Computed values

Within r2SCAN+rVV10, HfCp(NMe2)3 adsorbed on bare MgO(100) (coverage 0.71 per nm², intact) is found to have a shortest bond from adsorbate N to surface Mg of 2.57 Å, a maximum adsorption-induced Hf–N bond length change of 0.081 Å, a maximum adsorption-induced Hf–C bond length change of 0.028 Å and a maximum adsorption-induced C–N bond length change of 0.019 Å.